Simulation summary

compound, case, functional, remark, net growth per cycle (GPC) of Rh at 300 °C [atoms/nm²]
"thermal ALD of Rh on Rh(111) from RhCp(CO)2, then chd", "doses: 10 Pa for 2 s then 100 Pa for 10 s, with 5 s purges, chd: 1,3-cyclohexadiene", a mean-field microkinetic model on RPBE//rev-vdW-DF2 (worse than guessing on published processes), "this model missed its lab check; the model has no sink for the precursor's carbon, so any that stays limits growth; no growth of Rh, with solid C favoured; that may be false, as this functional puts deposition too far uphill; not yet steady", 0.00